GGA-PBE run on pyrite-type ZnSe₂ [Pa3̄, no. 205], (110) slab, 6.7 Å film finished: IP = 5.08 eV
DFT-LDA run on PtSnS₂Se₂ [Pm, no. 6], nanosheet, 1 layer (remark: doubtful) finished: IP = 5.55 eV
DFT-LDA run on GeSi₂ [Imm2, no. 44], (010) slab, 11.7 Å film, hydrogen-capped finished: IP = 4.63 eV
r²SCAN run on PdNa₂C₂ [P3̄m1, no. 164], (112̄0) slab, 4.5 Å film finished: IP = 3.25 eV
HSE06@PBE run on SnGeBr₂I₂ [P2/m, no. 10], nanosheet, 2 layers finished: IP = 6.35 eV
HSE run on WMoTe3S, sheet (remark: doubtful) finished: IP = 5.01 eV
PW91 run on K4ZnPAs [R3m], (11-20) surface, 8.5 Å film finished: IP = 2.38 eV
HSE run on GaIn₂AsSb₂ [Imm2, no. 44], (010) slab, 20.2 Å film finished: IP = 4.89 eV
LAK run on In₂NP [P3m1, no. 156], (112̄0) slab, 7.8 Å film finished: IP = 5.55 eV
DFT-LDA run on 2H-SnS₂, nanosheet, 2 layers finished: IP = 6.89 eV [lab value: SnS2 (P-3m1): ionisation energy = 6.44 eV (single crystal, 300 K, slight surface contamination, possible band bending, XPS)]
SCAN run on AlGaScN₃ [I4mm, no. 107], (110) slab, 8.6 Å film finished: IP = 4.27 eV
HSE run on ZnCdMg₂O₄ [P3m1, no. 156], (112̄0) slab, 6.6 Å film finished: IP = 6.72 eV
HSE06@PBE run on ZrHfS₂Se₂ [C2/m, no. 12], nanosheet, 1 layer finished: IP = 6.20 eV
PW91 run on GaIn₂PAs₂ [Imm2, no. 44], (100) slab, 8.4 Å film finished: IP = 5.04 eV
HSE run on B1 CsCl, (110) slab, 9.8 Å film finished: IP = 6.46 eV [lab value: CsCl (Pm-3m): ionisation energy = 7.71 eV (photoelectric threshold)]
r²SCAN+D3(BJ) run on GaIn₅Te₃Se₃ [Cm, no. 8], nanosheet, 2 layers (remark: doubtful) finished: IP = 5.49 eV
revPBE+D3(BJ) run on CuPt-ordered GaAlAs2 [R3m], (11-20) surface, 8.0 Å film finished: IP = 4.97 eV
GGA-PBEsol run on Mo₂W₂SeS₃Te₄, nanosheet (remark: doubtful) finished: IP = 5.69 eV
HSE06@PBE run on Ba₃P₄ [Fdd2, no. 43], (010) slab, 13.8 Å film finished: IP = 3.11 eV
GGA-PBEsol run on Ga₂PSb [P3m1, no. 156], (112̄0) slab, 6.1 Å film finished: IP = 5.03 eV
DFT-LDA run on diamond-cubic Ge, (001) slab, 8.6 Å film, hydrogen-capped finished: IP = 4.87 eV
DFT-LDA run on GaInSe₂ [R3m, no. 160], nanosheet, 4 layers (remark: doubtful) finished: IP = 5.01 eV
PBEsol+D3(BJ) run on chalcopyrite CdGeAs₂ [I4̄2d, no. 122], (110) slab, 8.4 Å film finished: IP = 4.97 eV
GGA-PBE run on BiSbSe₃ [Pnma, no. 62], (100) slab, 17.4 Å film finished: IP = 5.32 eV